bismuth(III) oxide (P1)
functional: r2SCAN shifted to the HSE06 gap
computed onset above band gap: 0.04 eV
onset of direct absorption at 10 per μm: 3.27 eV
direct absorption at 589 nm: 0.00 per μm
efficiency of an ideal solar cell 0.5 μm thick by direct absorption: 8.7 %

I$_{2}$LiO$_{4}$Sb$_{3}$ (Amm2)
functional: r2SCAN shifted to the HSE06 gap
computed onset above band gap: 0.63 eV
onset of direct absorption at 10 per μm: 3.06 eV
direct absorption at 589 nm: 0.00 per μm
efficiency of an ideal solar cell 0.5 μm thick by direct absorption: 5.6 %

Fe$_{3}$MnNb$_{8}$O$_{24}$ (P1)
functional: r2SCAN+U shifted to the HSE06 gap
computed onset above band gap: 0.18 eV
onset of direct absorption at 10 per μm: 3.91 eV
direct absorption at 589 nm: 0.00 per μm
efficiency of an ideal solar cell 0.5 μm thick by direct absorption: 9.9 %

Ag6TeO6 (R-3)
functional: r2SCAN shifted to the HSE06 gap
computed onset above band gap: 0.85 eV
onset of direct absorption at 10 per μm: 2.85 eV
direct absorption at 589 nm: 1.1 per μm
efficiency of an ideal solar cell 0.5 μm thick by direct absorption: 12.0 %

Ba$_{2}$Bi$_{3}$Mg$_{2}$ (C2/m)
functional: r2SCAN+rVV10 shifted to the HSE06 gap
computed onset above band gap: 0.41 eV
onset of direct absorption at 10 per μm: 1.35 eV
direct absorption at 589 nm: 17 per μm
efficiency of an ideal solar cell 0.5 μm thick by direct absorption: 9.6 %

Mo$_{3}$Se$_{2}$Te$_{6}$W (P-6m2)
functional: r2SCAN+rVV10 shifted to the HSE06 gap
computed onset above band gap: 0.65 eV
onset of direct absorption at 10 per μm: 1.68 eV
direct absorption at 589 nm: 31 per μm
efficiency of an ideal solar cell 0.5 μm thick by direct absorption: 14.4 %

Tl3I2Br (Immm)
functional: r2SCAN shifted to the HSE06 gap+SOC
computed onset above band gap: 0.04 eV
onset of direct absorption at 10 per μm: 3.04 eV
direct absorption at 589 nm: 0.00 per μm
efficiency of an ideal solar cell 0.5 μm thick by direct absorption: 16.2 %

CdZnO2 (Pmn21)
functional: r2SCAN shifted to the HSE06 gap
computed onset above band gap: 0.01 eV
onset of direct absorption at 10 per μm: 1.96 eV
direct absorption at 589 nm: 11 per μm
efficiency of an ideal solar cell 0.5 μm thick by direct absorption: 31.9 %

Al$_{2}$As$_{3}$K$_{3}$ (P2$_{1}$/m)
functional: r2SCAN+rVV10 shifted to the HSE06 gap
computed onset above band gap: 0.29 eV
onset of direct absorption at 10 per μm: 2.56 eV
direct absorption at 589 nm: 0.00 per μm
efficiency of an ideal solar cell 0.5 μm thick by direct absorption: 13.7 %

CeRb$_{2}$S$_{4}$Sc (P2/m)
functional: r2SCAN+rVV10 shifted to the HSE06 gap
computed onset above band gap: 0.08 eV
onset of direct absorption at 10 per μm: 5.16 eV
direct absorption at 589 nm: 0.00 per μm
efficiency of an ideal solar cell 0.5 μm thick by direct absorption: 9.4 %

RbYPuCl6 (P-31c)
functional: r2SCAN+rVV10 shifted to the HSE06 gap
computed onset above band gap: 0.04 eV
onset of direct absorption at 10 per μm: 1.90 eV
direct absorption at 589 nm: 16 per μm
efficiency of an ideal solar cell 0.5 μm thick by direct absorption: 24.6 %

rubidium tetraselenotungstate (Pnma)
functional: r2SCAN+rVV10 shifted to the HSE06 gap
computed onset above band gap: 0.19 eV
onset of direct absorption at 10 per μm: 2.45 eV
direct absorption at 589 nm: 0.21 per μm
efficiency of an ideal solar cell 0.5 μm thick by direct absorption: 17.6 %

AuBaS$_{2}$SeY (Cmcm)
functional: r2SCAN+rVV10 shifted to the HSE06 gap
computed onset above band gap: 0.18 eV
onset of direct absorption at 10 per μm: 3.42 eV
direct absorption at 589 nm: 0.00 per μm
efficiency of an ideal solar cell 0.5 μm thick by direct absorption: 11.5 %

Fe$_{2}$S$_{3}$Se (Pm)
functional: r2SCAN shifted to the HSE06 gap
computed onset above band gap: 0.48 eV
onset of direct absorption at 10 per μm: 2.48 eV
direct absorption at 589 nm: 0.00 per μm
efficiency of an ideal solar cell 0.5 μm thick by direct absorption: 11.1 %

LiPaS$_{3}$Tl (Cmcm)
functional: r2SCAN shifted to the HSE06 gap
computed onset above band gap: 0.04 eV
onset of direct absorption at 10 per μm: 4.70 eV
direct absorption at 589 nm: 0.00 per μm
efficiency of an ideal solar cell 0.5 μm thick by direct absorption: 13.5 %

BaCdPSbSr (Cmc2$_{1}$)
functional: r2SCAN+rVV10 shifted to the HSE06 gap
computed onset above band gap: 0.33 eV
onset of direct absorption at 10 per μm: 2.26 eV
direct absorption at 589 nm: 8.2 per μm
efficiency of an ideal solar cell 0.5 μm thick by direct absorption: 23.4 %

CdCu$_{2}$GeS$_{3}$Se (Cm)
functional: r2SCAN shifted to the HSE06 gap
computed onset above band gap: 0.03 eV
onset of direct absorption at 10 per μm: 2.39 eV
direct absorption at 589 nm: 6.3 per μm
efficiency of an ideal solar cell 0.5 μm thick by direct absorption: 31.7 %

BiO$_{6}$SbV (C2/c)
functional: r2SCAN+U shifted to the HSE06 gap
computed onset above band gap: 0.34 eV
onset of direct absorption at 10 per μm: 3.69 eV
direct absorption at 589 nm: 0.00 per μm
efficiency of an ideal solar cell 0.5 μm thick by direct absorption: 9.9 %

Hf$_{3}$K$_{2}$MnS$_{8}$ (R3m)
functional: r2SCAN+rVV10 shifted to the HSE06 gap
computed onset above band gap: 0.27 eV
onset of direct absorption at 10 per μm: 3.14 eV
direct absorption at 589 nm: 1.2 per μm
efficiency of an ideal solar cell 0.5 μm thick by direct absorption: 16.2 %

MnRb$_{2}$Se$_{6}$Zr$_{2}$ (C2/m)
functional: r2SCAN+rVV10 shifted to the HSE06 gap
computed onset above band gap: 0.18 eV
onset of direct absorption at 10 per μm: 2.21 eV
direct absorption at 589 nm: 4.3 per μm
efficiency of an ideal solar cell 0.5 μm thick by direct absorption: 21.6 %

Br$_{2}$LuSe$_{2}$ (P-1)
functional: r2SCAN+rVV10 shifted to the HSE06 gap
computed onset above band gap: 0.16 eV
onset of direct absorption at 10 per μm: 2.17 eV
direct absorption at 589 nm: 0.00 per μm
efficiency of an ideal solar cell 0.5 μm thick by direct absorption: 13.9 %

CsSe$_{3}$SnTl (C2/m)
functional: r2SCAN+rVV10 shifted to the HSE06 gap
computed onset above band gap: 0.28 eV
onset of direct absorption at 10 per μm: 2.70 eV
direct absorption at 589 nm: 0.00 per μm
efficiency of an ideal solar cell 0.5 μm thick by direct absorption: 11.4 %

Ca2MgReN4 (Pmn21)
functional: r2SCAN shifted to the HSE06 gap
computed onset above band gap: 0.06 eV
onset of direct absorption at 10 per μm: 1.03 eV
direct absorption at 589 nm: 16 per μm
efficiency of an ideal solar cell 0.5 μm thick by direct absorption: 28.5 %

Au$_{3}$Cl$_{8}$Rb$_{3}$ (C2/c)
functional: r2SCAN+rVV10 shifted to the HSE06 gap
computed onset above band gap: 0.00 eV
onset of direct absorption at 10 per μm: 1.12 eV
direct absorption at 589 nm: 1.3 per μm
efficiency of an ideal solar cell 0.5 μm thick by direct absorption: 30.7 %

nickel phosphorus triselenide (C2/m)
functional: r2SCAN+rVV10 shifted to the HSE06 gap
computed onset above band gap: 0.02 eV
onset of direct absorption at 10 per μm: 2.57 eV
direct absorption at 589 nm: 0.00 per μm
efficiency of an ideal solar cell 0.5 μm thick by direct absorption: 13.6 %

BiGdO$_{4}$ (C2/c)
functional: r2SCAN shifted to the HSE06 gap
computed onset above band gap: 0.16 eV
onset of direct absorption at 10 per μm: 3.07 eV
direct absorption at 589 nm: 0.00 per μm
efficiency of an ideal solar cell 0.5 μm thick by direct absorption: 14.0 %

Ag$_{4}$Se$_{4}$Zr (I-42m)
functional: r2SCAN+rVV10 shifted to the HSE06 gap
computed onset above band gap: 0.47 eV
onset of direct absorption at 10 per μm: 3.26 eV
direct absorption at 589 nm: 0.00 per μm
efficiency of an ideal solar cell 0.5 μm thick by direct absorption: 10.9 %

LaSe$_{3}$TlZn (Cmcm)
functional: r2SCAN+rVV10 shifted to the HSE06 gap
computed onset above band gap: 0.10 eV
onset of direct absorption at 10 per μm: 3.41 eV
direct absorption at 589 nm: 0.00 per μm
efficiency of an ideal solar cell 0.5 μm thick by direct absorption: 8.9 %

CsNaSb (I4/mmm)
functional: r2SCAN+rVV10 shifted to the HSE06 gap
computed onset above band gap: 0.38 eV
onset of direct absorption at 10 per μm: 2.30 eV
direct absorption at 589 nm: 7.9 per μm
efficiency of an ideal solar cell 0.5 μm thick by direct absorption: 10.4 %

BiCa$_{2}$PRb$_{2}$ (P4mm)
functional: r2SCAN+rVV10 shifted to the HSE06 gap
computed onset above band gap: 0.10 eV
onset of direct absorption at 10 per μm: 2.53 eV
direct absorption at 589 nm: 2.1 per μm
efficiency of an ideal solar cell 0.5 μm thick by direct absorption: 24.3 %

CoMn$_{5}$O$_{24}$P$_{6}$ (P1)
functional: r2SCAN+U shifted to the HSE06 gap
computed onset above band gap: 0.09 eV
onset of direct absorption at 10 per μm: 2.45 eV
direct absorption at 589 nm: 0.63 per μm
efficiency of an ideal solar cell 0.5 μm thick by direct absorption: 19.2 %

TlBiMgBr6 (P-31c)
functional: r2SCAN shifted to the HSE06 gap+SOC
computed onset above band gap: 0.01 eV
onset of direct absorption at 10 per μm: 3.04 eV
direct absorption at 589 nm: 0.00 per μm
efficiency of an ideal solar cell 0.5 μm thick by direct absorption: 8.8 %